DFT results

At the PBEsol with spin–orbit coupling level, NiAs-type IrSb shows a SC gap of 0.76 meV, a relative width of the superconducting gap distribution of 47 %, a London length λ_L of 44 nm, a superconducting coherence length of 110 nm, an electronic specific heat coefficient γ including electron-phonon enhancement of 4.6 mJ/(K² mol of formula units) and a spin-summed density of states at the Fermi energy of 0.50 per eV per atom.

According to DFT (r2SCAN), Ti4N5 in I4/m, #87 has a SC gap of 2.2 meV, a relative width of the superconducting gap distribution of 120 %, a London length λ_L of 79 nm, a superconducting coherence length of 22 nm, an electronic specific heat coefficient γ including electron-phonon enhancement of 9.4 mJ/(K² mol of formula units) and a spin-summed density of states at the Fermi energy of 0.22 per eV per atom.

According to PBEsol with spin–orbit coupling, Nb4GaSnC2 in P-6m2 has a SC gap of 0.20 meV, a relative width of the superconducting gap distribution of 57 %, a London length λ_L of 51 nm, a superconducting coherence length of 370 nm, an electronic specific heat coefficient γ including electron-phonon enhancement of 13 mJ/(K² mol of formula units) and a spin-summed density of states at the Fermi energy of 0.46 per eV per atom.

At the PBEsol with spin–orbit coupling level, Sn5Te6 in R-3m, #166 shows a SC gap of 0.071 meV, a London length λ_L of 82 nm, a superconducting coherence length of 970 nm, an electronic specific heat coefficient γ including electron-phonon enhancement of 16 mJ/(K² mol of formula units), a spin-summed density of states at the Fermi energy of 0.42 per eV per atom and a free-carrier plasma frequency of 2.9 eV.

According to PBEsol with spin–orbit coupling, ThPd2Si2 in I4/mmm has a SC gap of 0.022 meV, a London length λ_L of 48 nm, a superconducting coherence length of 4100 nm, an electronic specific heat coefficient γ including electron-phonon enhancement of 7.3 mJ/(K² mol of formula units), a spin-summed density of states at the Fermi energy of 0.45 per eV per atom and a free-carrier plasma frequency of 4.8 eV.

According to PBEsol with spin–orbit coupling, BaCuSn2 in Cmcm, #63 has a SC gap of 0.073 meV, a London length λ_L of 62 nm, a superconducting coherence length of 1200 nm, an electronic specific heat coefficient γ including electron-phonon enhancement of 5.7 mJ/(K² mol of formula units), a spin-summed density of states at the Fermi energy of 0.41 per eV per atom and a free-carrier plasma frequency of 3.8 eV.

At the DFT (r2SCAN) level, Zr5C4N in R-3m shows a SC gap of 0.056 meV, a London length λ_L of 59 nm, a superconducting coherence length of 1800 nm, an electronic specific heat coefficient γ including electron-phonon enhancement of 5.6 mJ/(K² mol of formula units), a spin-summed density of states at the Fermi energy of 0.17 per eV per atom and a free-carrier plasma frequency of 3.9 eV.

At the DFT (r2SCAN) level, CaZn5 in P6/mmm, #191 shows a SC gap of 0.069 meV, a London length λ_L of 38 nm, a superconducting coherence length of 1900 nm, an electronic specific heat coefficient γ including electron-phonon enhancement of 6.2 mJ/(K² mol of formula units), a spin-summed density of states at the Fermi energy of 0.31 per eV per atom and a free-carrier plasma frequency of 6.3 eV.

At the PBEsol with spin–orbit coupling level, Hf4CN3 in Pm-3m, #221 shows a SC gap of 0.47 meV, a relative width of the superconducting gap distribution of 44 %, a London length λ_L of 33 nm, a superconducting coherence length of 280 nm, an electronic specific heat coefficient γ including electron-phonon enhancement of 7.7 mJ/(K² mol of formula units) and a spin-summed density of states at the Fermi energy of 0.26 per eV per atom.

According to DFT (r2SCAN), V3C2 in R-3c, #167 has a SC gap of 1.4 meV, a relative width of the superconducting gap distribution of 43 %, a London length λ_L of 70 nm, a superconducting coherence length of 23 nm, an electronic specific heat coefficient γ including electron-phonon enhancement of 15 mJ/(K² mol of formula units) and a spin-summed density of states at the Fermi energy of 0.73 per eV per atom.

At the DFT (r2SCAN) level, CaAuSn in Imm2, #44 shows a SC gap of 0.047 meV, a London length λ_L of 68 nm, a superconducting coherence length of 1700 nm, an electronic specific heat coefficient γ including electron-phonon enhancement of 3.7 mJ/(K² mol of formula units), a spin-summed density of states at the Fermi energy of 0.37 per eV per atom and a free-carrier plasma frequency of 3.5 eV.

At the DFT (r2SCAN) level, Ti4CN3 in Pm-3m shows a SC gap of 0.83 meV, a relative width of the superconducting gap distribution of 51 %, a London length λ_L of 38 nm, a superconducting coherence length of 110 nm, an electronic specific heat coefficient γ including electron-phonon enhancement of 11 mJ/(K² mol of formula units) and a spin-summed density of states at the Fermi energy of 0.36 per eV per atom.

At the PBEsol with spin–orbit coupling level, Hf2Nb2Zn in I4/mmm, #139 shows a SC gap of 0.93 meV, a relative width of the superconducting gap distribution of 36 %, a London length λ_L of 52 nm, a superconducting coherence length of 50 nm, an electronic specific heat coefficient γ including electron-phonon enhancement of 24 mJ/(K² mol of formula units) and a spin-summed density of states at the Fermi energy of 1.12 per eV per atom.

According to DFT (r2SCAN), Ag3Sn in I4/mmm has a SC gap of 0.043 meV, a London length λ_L of 33 nm, a superconducting coherence length of 3600 nm, an electronic specific heat coefficient γ including electron-phonon enhancement of 4.4 mJ/(K² mol of formula units), a spin-summed density of states at the Fermi energy of 0.32 per eV per atom and a free-carrier plasma frequency of 7.1 eV.

At the PBEsol with spin–orbit coupling level, Bi2SbTe in R-3m, #166 shows a SC gap of 0.39 meV, a relative width of the superconducting gap distribution of 41 %, a London length λ_L of 38 nm, a superconducting coherence length of 340 nm, an electronic specific heat coefficient γ including electron-phonon enhancement of 8.0 mJ/(K² mol of formula units) and a spin-summed density of states at the Fermi energy of 0.49 per eV per atom.

According to DFT (r2SCAN), Zr2Nb2Rh in I4/mmm has a SC gap of 0.70 meV, a relative width of the superconducting gap distribution of 60 %, a London length λ_L of 55 nm, a superconducting coherence length of 71 nm, an electronic specific heat coefficient γ including electron-phonon enhancement of 19 mJ/(K² mol of formula units) and a spin-summed density of states at the Fermi energy of 0.96 per eV per atom.